Computed values

crystal & case & functional & remark & log10 of the uptake rate on Ru(0001) over that on HfO2 (150 °C) & log10 of the uptake rate on Ru(0001) over that on HfO2 (250 °C) \\
\hline
bare Ru(0001) versus amorphous HfO2 with 6.7 OH per nm² & initial uptake of dichlorobis(cyclopentadienyl)hafnium after the inhibitor (dimethylamino)trimethylsilane (100 Pa; a full layer wherever it stays), precursor at 10 Pa & transition-state theory on optB88-vdW//r²SCAN+rVV10 (no better than guessing on published processes) & r2SCAN+rVV10 missed its lab check on sticking probabilities; first steps on ideal surfaces, not a film's selectivity; one patch of a glass that a learned potential made; this approach missed its lab check on selectivity; uptake on HfO2 is rough; uptake on Ru(0001) may be too high & 17.1 & 13.2 \\